Compound, Symmetry, System, Method, Work function Φ [eV]
Zr2BN, "I4_1/amd, #141", (100) facet, r2SCAN, 3.88
CaPd2Ag, I4/mmm, (116) surface, r2SCAN, 3.46